When WFeRuZn [F4̄3m, no. 216] is calculated with DFT-r2SCAN, the V/N is 13.6 Å³ per atom.